First-principles data

compound, space group, system, method, result
Zn3Cd3S4Se2, #156, "Bi_Cd (site 2 of 3), 1 in 9", DFT (PBEsol), a 3.997 Å; unit cell dimension c 20.28 Å; average bond length at the dopant site (4 nearest neighbors) 2.791 Å; per-atom volume change ΔV/V0 1.660 %
MgCdZnO3, P3m1, "Cu substituting for Zn, 1 in 4", DFT (PBE), a 3.130 Å; unit cell dimension c 7.805 Å; average bond length at the dopant site (6 nearest neighbors) 2.202 Å; per-atom volume change ΔV/V0 0.466 %